DFT results

1. pristine molybdenum (110) substrate, surface Mo atom (bonded to 10 Mo, and to S of the adsorbate; level with the adsorbate-free surface's top heavy atom; one of 3 alike) beside reacted COS (split into CO (on Mo) and S (on Mo)), coverage = 0.89/nm2: r2SCAN on r2SCAN+rVV10 geometries (remark: other products may be lower) Bader atomic charge q(Mo) in the electronic ground state 0.17 e, Bader charge on Mo in the core-hole state, including the charge of the hole -0.28 e